{"formula": "sulfur-vacancy–hydrogen complex near the interface of amorphous-Al2O3-capped monolayer MoS2", "case": "1.5 Å into the monolayer MoS2 from interface 1", "xc": "r2SCAN+rVV10", "remark": "one site in one model; the passivant doesn't stay bonded at the defect; its depth differs with its charge; not checked against measurements", "binding energy (positive if bound) relative to interstitial H 1.0 Å into the amorphous Al2O3 (Fermi level at the VBM of monolayer MoS2) [eV]": -0.76}